First-principles data

ZnIr<sub>3</sub>Sc<sub>2</sub> (P-3m1), (10-10)-oriented surface, film thickness 11.5 Å
functional: optB86b-vdW
computed E<sub>g</sub>: 0.00 eV

AcBr<sub>2</sub>I (Cmcm), (110)-oriented surface, film thickness 8.9 Å
functional: r2SCAN
computed E<sub>g</sub>: 3.55 eV

Mo<sub>3</sub>W<sub>4</sub>Nb<sub>2</sub> (P-3m1), (10-10)-oriented surface, film thickness 7.8 Å
functional: WC
computed E<sub>g</sub>: 0.00 eV

GaZr<sub>2</sub>C (R3m), (11-20)-oriented surface, film thickness 9.9 Å
functional: HSE06
computed E<sub>g</sub>: 0.00 eV